Computed values

Task: estimate the RPBE result for HF on clean C54-TiSi₂(001) (molecular adsorption, coverage 0.64 nm⁻²) (remark: the thin slab distorts; the surface is metastable, as it has a lower form).
Answer: shortest bond from adsorbate F to surface Ti 2.32 Å

Task: estimate the RPBE result for atomic F adsorbed on bare TiN(111), ending in Ti (coverage of 1.08 nm⁻²) (remark: the slab's magnetism is unchecked).
Answer: shortest bond from adsorbate F to surface Ti 2.18 Å